First-principles data

Calculations on gaseous Mo(CH3O)CpCl2 with ωB97M-V//ωB97X-D3(BJ) yield a ground-state spin multiplicity of 3.

Calculations on gaseous Ru(N(CH3)2)F4 with ωB97M-V//ωB97X-D3(BJ) yield a ground-state spin multiplicity of 2.

With ωB97M-V//ωB97X-D3(BJ), we obtain for gaseous V(tBu)Cl3⁻ (rearranged, anion of: (tert-butyl)trichlorovanadium) a ground-state spin multiplicity of 3.

With ωB97M-V//ωB97X-D3(BJ), we obtain for gaseous V(NHMe)4⁻ (anion of: tetrakis(methylamido)vanadium) a ground-state spin multiplicity of 3.

Calculations on gaseous Pt(OH)(Me-amd)⁺ (cation of: (N,N'-dimethylacetamidinato)(hydroxo)platinum) with ωB97M-V//ωB97X-D3(BJ) yield a ground-state spin multiplicity of 2.

Calculations on gaseous Ru(OH)BrF4 with ωB97M-V//ωB97X-D3(BJ) (remark: spin-contaminated) yield a ground-state spin multiplicity of 3.

With ωB97M-V//ωB97X-D3(BJ), we obtain for gaseous MoCl3I2 a ground-state spin multiplicity of 2.